Simulation summary

Zr₂(AsO₄)₂(SO₄) (space group Cc, no. 9) by DFT-r2SCAN => theoretical density 3.28 g cm⁻³